DFT results

Crystal	Symmetry	System	Method	Theoretical band gap [eV]
orthorhombic KHg2BSe2S2	Pmn2_1	constrained to the AgHg2BSe2S2 lattice	HSE	1.54